DFT results

Formula; Space group; Method; Range-separation parameter [Å⁻¹]
MgZn₃O₄; Pm3̄m; a fit to the RPA's screening (on r²SCAN's bands); 1.49
Zn2TaN3; Cmc21; a fit to the RPA's screening (on r²SCAN's bands); 1.39
ScNbNi₂Sn₂; I4̄2d; a fit to the RPA's screening (on r²SCAN's bands); 1.37
Ag₂HgGeTe₂Se₂; C2; a fit to the RPA's screening (on r²SCAN's bands); 1.17
BaY₂S₄; Pnma; a fit to the RPA's screening (on r²SCAN's bands); 1.26
Ag2Ga2Se3S; C2; a fit to the RPA's screening (on r²SCAN's bands); 1.23
BaCdSbF; P4/nmm; a fit to the RPA's screening (on r²SCAN's bands); 1.21
Ge₂Sb₂Se₅; P3̄m1; a fit to the RPA's screening (on r²SCAN's bands); 1.21
Ag2HgGeTe2S2; C2; a fit to the RPA's screening (on r²SCAN's bands); 1.20
BaSiN₂; Cmce; a fit to the RPA's screening (on r²SCAN's bands); 1.37
Cd₂Zn₂TeSe₃; C2; a fit to the RPA's screening (on r²SCAN's bands); 1.17
wurtzite ZnSe; P63mc; a fit to the RPA's screening (on r²SCAN's bands); 1.22
Ba₃Si₄P₆; P2₁/m; a fit to the RPA's screening (on r²SCAN's bands); 1.23
Li₂BaTe₂; P3̄m1; a fit to the RPA's screening (on r²SCAN's bands); 1.11
Ge₂As₂Te₅; P3̄m1; a fit to the RPA's screening (on r²SCAN's bands); 1.20
CClF3; Cmc21; a fit to the RPA's screening (on r²SCAN's bands); 1.40